Computed values

Calculations on Ge2 In1 Y2 [P4/mbm] with r2SCAN yield a magnetic moment per atom of 0.00 μB/atom. With r2SCAN, we obtain for Sn2 U1 [Cmmm] a magnetic moment per atom of 0.00 μB/atom. With r2SCAN+rVV10, we obtain for ordered Mg0.5Cd0.5GeP2 [I-4] a magnetic moment per atom of 0.00 μB/atom. Calculations on Co2 Y13 [P-1] with r2SCAN yield a magnetic moment per atom of 0.00 μB/atom.